{"formula": "HZO", "sg": "No. 7", "case": "V_O-H_i pair, polar orthorhombic phase, alternating Hf and Zr (001) planes, -3 charge state, 3-fold coordinated O site, C1 symmetry", "xc": "DFT (r2SCAN)", "bond length H-Zr (the shortest at the defect, 96-site cell, one k-point) [Å]": 1.976, "net spin moment [μB]": 0}